First-principles data

With ωB97M-V//r²SCAN+rVV10, we obtain for the ligand transfer F* + Si(CH3)4 → CH3* + SiF(CH3)3, which hands CH3 to a top Ga atom (originally bonded to 3 F and 2 O) on fluorinated β-Ga<sub>2</sub>O<sub>3</sub>(010) with 11.6 F/nm² (cell area 1.37 nm²) (remark: r2SCAN+rVV10 missed its lab check on barriers; a lower path may exist; the surface is metastable, as it has a lower form) an activation barrier relative to the adsorbed state of 0.51 eV, an E<sub>TS</sub> relative to the separated reactants of -0.19 eV and a reverse barrier height referenced to the adsorbed products of 1.32 eV. With HSE06, we obtain for interstitial C near SiO<sub>2</sub> on the (0001) and (000-1) faces of 4H-SiC (3.3 Å into the amorphous SiO2 from interface 1, the Si face, (0001), of 4H-SiC against SiO2, bonded to 1 O + 1 Si at charge +2, bonded to 1 O + 2 Si at charge -2) (remark: one site in one model) a total spin moment in charge state -2 of 0.00 μB, a nearest-neighbor distance of the C atom, to O, charge state -2 of 1.435 Å and a partial charge of the carbon atom from intrinsic atomic orbitals, charge state -2 of -0.81 e. With HSE06-D3//r²SCAN+rVV10, we obtain for benzene adsorbed on dried amorphous SiO2, with strained, exposed Si and 1.4 free OH per nm² (coverage 0.69 per nm², intact) (remark: the same calculation in r2SCAN+rVV10 missed its lab check; one small patch, and a learned potential made the glass; the surface is metastable, as it has a lower form) an adsorption energy, defined as E(adsorbate/surface) − E(surface) − E(free adsorbate) of -0.78 eV. With HSE06 on HSE06+D3(BJ) geometries, we obtain for an Al atom (bonded to 4 O at 1.75 to 1.88 Å and 1 Sn at 2.97 Å; 0.8 Å into the amorphous Al2O3 from the interface) in a stack of amorphous Al<sub>2</sub>O<sub>3</sub> layer on the SnO(001) substrate (remark: one small model of the interface) a ground-state intrinsic atomic orbital (IAO) charge on the aluminum atom of 1.18 e. With ωB97M-V/SMD//B3LYP-D4, we obtain for the aqueous cleavage of the Si-O bond of Si(OSi(OH)3)F2-OSi(OH)3 (a cluster model of SiO2) by HF with H3O⁺ (3 further explicit waters, etchant at 1 mol/L, its parts already together, associative path) (remark: this method missed its lab check; in ωB97M-V/SMD it lies below a neighboring minimum, so is no barrier from that side) a relative Gibbs energy of TS2 (hydrogen transfer, 25 °C, separated reactants as zero) of 33.4 kJ/mol and a G(TS3, Si-O breaking) − ΣG(isolated reactants) at 25 °C of 34.7 kJ/mol. Calculations on the ligand transfer O* + TiF4 → O-TiF3* + F*, which hands F to a top In atom (originally bonded to 5 O) on clean In<sub>2</sub>O<sub>3</sub>(111) surface of the bixbyite phase (cell area 1.78 nm²) with rev-vdW-DF2//r²SCAN+rVV10 (remark: not checked against measurements; a higher saddle may lie on the way; the ligand ends on another atom) yield an activation barrier relative to the adsorbed state of 0.35 eV, an E<sub>TS</sub> relative to the separated reactants of -1.05 eV and an activation energy of the reverse reaction of 0.15 eV. Calculations on the I3 (T2) stacking fault on (0001) in Zr [P63/mmc] with r2SCAN (remark: not checked against measurements) yield a planar fault energy of 376 mJ/m² and an unrelaxed fault energy of 382 mJ/m². With rev-vdW-DF2, we obtain for the reaction BNB* → BN* + B* on Mo(321) (remark: this method missed its lab check; a lower path, on which other bonds change too, may exist) a reaction barrier measured from the adsorbed reactant of 0.51 eV. With r²SCAN+rVV10, we obtain for polar orthorhombic (Pca21) ZrO2 with Ce on 6.25% of the cation sites, with the dopants filling adjacent cation planes in turn, normal to the polar phase's b axis (stress-free, Zr30Ce2O64 cell) an a-axis length of 5.289 Å, a b of 5.088 Å and a c lattice parameter of 5.108 Å. Calculations on the etch step (*Si)2SiCl2 + HF(g) → (*Si)SiCl2F + *SiH (HF breaking the Si-Si back bond; once the site has reacted with 1 Cl2) on chlorine-passivated Si(100)-2×1 surface with one chlorine atom on each dimer atom (in-plane cell area of 1.18 nm²) with HSE06-D3(BJ)//r²SCAN+rVV10 (remark: not checked against measurements; includes the strain of a crowded layer) yield a ΔE<sub>ads</sub> prior to reaction (< 0 when bound) of -0.14 eV, a product energy relative to the separated reactants of -1.60 eV and an energy of reaction from isolated reactants to product at the most favorable site sampled of -1.77 eV. With scalar-relativistic PBE0, we obtain for a pair of neutral Be and Sr atoms in vacuum (lowest-energy electronic solution found, head-on encounter, energy as E<sub>CM</sub>) (remark: not checked against measurements) a r<sub>min</sub> at 1000 eV of 0.3439 Å and a r<sub>min</sub> at 3000 eV of 0.2009 Å. With rev-vdW-DF2, we obtain for SiClCH3(ads) → SiCH3(ads) + Cl(ads) on CoSi(100) with mixed Co/Si termination (remark: not checked against measurements) a ΔE<sub>rxn</sub> (species adsorbed separately) of 0.14 eV. With r2SCAN, we obtain for Ca at the Ga position complexed with P at the N position in α-gallium nitride (charge +1, C1 symmetry, local vibrational mode: the highest of 3, in a phonon gap) a fraction of the mode's kinetic energy localized on the defect's P atom of 0.50, a normalized kinetic energy distribution (KED) weight in the mode for a neighboring N atom 1.82 Å away from the defect's P of 0.22, a fraction of the mode's kinetic energy on a Ga atom 2.15 Å from the defect's P atom of 0.10 and an angle between the c axis and the displacement of the defect P atom of 61 degrees. Calculations on gaseous ReO2H (name: hydridodioxorhenium) with B2GP-PLYP-D3(BJ)//ωB97X-D3(BJ) (remark: not checked against measurements) yield an E(neutral) − E(anion) at the anion's equilibrium geometry of 2.47 eV. With RPBE on r²SCAN+rVV10 geometries, we obtain for one Mo adatom on freestanding perfect 1H-MoS<sub>2</sub> monolayer with the in-plane lattice expanded by 6% biaxially (remark: the same calculation in r2SCAN+rVV10 missed its lab check; may not be converged) an energy at the penetration transition state, referenced to the free atom of -1.37 eV. With LDA, we obtain for B-doped wurtzite AlN with B on 4.17% of cation sites ((0001) thin film under +2% biaxial strain, one quasirandom Al<sub>46</sub>B<sub>2</sub>N<sub>48</sub> supercell) (remark: the same calculation in r2SCAN+rVV10 missed its lab check) a thickness-extensional coupling factor squared, k_t² of 13.1 %. Calculations on tricarbonyl(trimethylenemethane)ruthenium adsorbed on a full inhibitor layer of trimethylamine (bound by NMe3 → C3H8N* + ½ H2; 3.2 per nm²), less one molecule per cell, on clean Ru(0001) (at a gas pressure of 10 Pa, in a 1.57 nm² simulation cell) with transition-state theory on rev-vdW-DF2//r²SCAN+rVV10 (remark: not checked against measurements; it binds more strongly between the inhibitors; with estimated vibrations) yield a log₁₀ of the equilibrium fractional surface coverage of the undissociated molecule at 250 °C, reactions excluded of -8.1. Calculations on aqueous-phase Si–N bond breaking by HCl in silicon nitride modeled by the Si(NH<sub>2</sub>)<sub>3</sub>-N(SiH<sub>3</sub>)<sub>2</sub> cluster (explicit solvation by 3 extra waters, 1 molar etchant in preassociated form, direct channel, not via an adduct) with ωB97M-V/C-PCM//B3LYP-D4 (remark: this method missed its lab check) yield a free energy of the pre-reaction complex with respect to the isolated reactants at 25 °C of -31.3 kJ/mol, a ΔG‡ relative to separated reactants (Si-Cl forming, Si-N breaking, 25 °C) of 62.3 kJ/mol and a free energy of the product complex with respect to the isolated reactants at 25 °C of -39.2 kJ/mol. Calculations on the reaction SiF* + H* → HF* + Si* on Rh(211) with optB88-vdW//rev-vdW-DF2 (remark: the same calculation in rev-vdW-DF2 missed its lab check) yield an activation barrier from reactants adsorbed at infinite separation of 1.94 eV. Calculations on LiPtGa2 [Fm-3m] with r²SCAN+SOC (remark: not checked against measurements) yield a Sharvin conductance per unit area through the (001) plane of 0.621 ×10¹⁵ S/m², a Sharvin conductance per unit area through the (110) plane of 0.624 ×10¹⁵ S/m², a Sharvin conductance per unit area through the (111) plane of 0.659 ×10¹⁵ S/m² and a ⟨G/A⟩ in the ballistic limit, averaged over all plane normals of 0.635 ×10¹⁵ S/m². With RPBE//rev-vdW-DF2, we obtain for the reaction Hf(N(CH3)2)3(NH2)* → Hf(N(CH3)2)3* + NH2* on Hf/N-terminated HfN(100) (remark: this method puts whole depositions too far uphill; the program warned about an electronic state) a ΔE<sub>rxn</sub> (species adsorbed separately) of 0.64 eV. Calculations on an O atom (bonded to 1 In and 2 Ga; 2.91 Å from the defect) at interstitial H (charge +1; as a hydroxyl; nearest metals Zn at 2.4 Å, In at 2.5 Å, In at 2.7 Å, In at 2.7 Å and Zn at 3.6 Å) in low-density a-InGaZnO<sub>4</sub> (ρ = 5.24 g/cm³) with r2SCAN (remark: such values missed their lab check; a learned potential made the glass) yield a ¹⁷O QCC (C_Q) of 5.01 MHz and an EFG tensor asymmetry of 0.31. With RPBE//rev-vdW-DF2, we obtain for *CH<sub>2</sub> → *CH + *H over Ir(211) a reaction barrier measured from the adsorbed reactant of 0.56 eV. Calculations on an m-ZrO<sub>2</sub> (001) slab in vacuum (P21/c, 12 cation layers) (uncovered surfaces) with r²SCAN+rVV10 (remark: the same calculation in HSE06 missed its lab check; the k-mesh can miss a band edge) yield an ionisation potential from the bulk valence band maximum averaged over the two faces of 7.57 eV. Calculations on the reaction Si-H + HCl → Si-Cl + H2 of one molecule with one Si-H bond in hydrogenated amorphous silicon carbonitride (SiCN:H) with 39% H (modelled as Si36N22C28H54) (at one 1.5 Å bond picked for a low product, with the attacked Si bonded to 1 H, 1 N and 2 C, and the leaving H to 1 Si) with r²SCAN on r²SCAN+rVV10 geometries (remark: barely checked against measurements; the glass is a bond-switching model; probably about 0.2 eV too low, to judge by coupled cluster on molecules) yield an E(TS) − E(free molecule) − E(empty glass) of 1.13 eV and a barrier height from the molecule's lowest-energy configuration adjacent to the bond of 1.30 eV. Calculations on a Mo atom (in MoO2; bonded to 2 O, and to 3 O of the surface) of the adsorbed product of the step MoO2Cl* → MoO2* + Cl* (earlier: MoO2Cl2 dissociates at its bond to Cl) on adsorbate-free wurtzite-type ZnO(10-10) (coverage 0.75 × 10¹⁴ cm⁻²) with r²SCAN on r²SCAN+rVV10 geometries (remark: the product may have lower forms) yield a net Bader charge of the molybdenum atom in the ground state of 2.64 e. Calculations on the gas-phase reaction HfCl3(O2CH) → HfCl3 + O2CH with r²SCAN-D4//PBE0-D3(BJ) (remark: not checked against measurements) yield a bond dissociation enthalpy at 298 K of 497.6 kJ/mol. With optB88-vdW//rev-vdW-DF2, we obtain for Pt(CH<sub>2</sub>)(CH<sub>3</sub>)(CO)<sub>2</sub>* → Pt(CH<sub>3</sub>)(CO)<sub>2</sub>* + CH<sub>2</sub>* over the Si-terminated (011) facet of PtSi (b < a < c) (remark: this method puts whole depositions too far uphill) a ΔE<sub>rxn</sub> (species adsorbed separately) of 0.34 eV. Calculations on the gas-phase dissociative electron attachment e⁻ + SnCl2(NH2) → SnCl(NH2)⁻ + Cl with CCSD(T)//ωB97X-D3(BJ) (remark: not checked against measurements) yield a thermochemical threshold at 0 K of 1.01 eV. Calculations on an In atom (bonded to 6 O at 2.14 to 2.23 Å) in amorphous In-Ga-Zn-O (In:Ga:Zn = 3:1:2) (non-defective cell, melt-quench realization 7) with r2SCAN (remark: such values missed their lab check, which had only other elements; a learned potential made the glass; the sign means little, as η is near 1) yield a C_Q(¹¹⁵In) of -112 MHz and an EFG tensor asymmetry of 0.94. With r²SCAN on r²SCAN+rVV10 geometries, we obtain for the reaction Si-O + H2 → Si-H + H-O of one molecule with one Si-O bond in amorphous silicon oxycarbide with 9% C and no H (modelled as Si42C10O64) (at one 1.68 Å bond picked for a low product, with the attacked Si bonded to 3 O and 1 C, and the leaving O to 2 Si at an angle of 125° to the bond) (remark: the same calculation in r2SCAN+rVV10 missed its lab check on reaction energies; the glass is a bond-switching model) an E(product) − E(empty glass) − E(free molecule) of -0.37 eV. Calculations on LaAlO<sub>3</sub> (perovskite) (single-domain I4/mcm film, (001) orientation, biaxial strain of -2%, a ≤ b in pseudocubic notation, fixed cell at 0 K) with LDA (remark: not checked against measurements) yield a relative permittivity normal to the film between −1 and +1 MV/cm of 26.7, a P<sub>ind</sub> normal to the film (E = 1 MV/cm) of 2.28 μC/cm2 and a capacitive energy density at 1 MV/cm (E ⊥ film plane) of 1.14 J/cm³.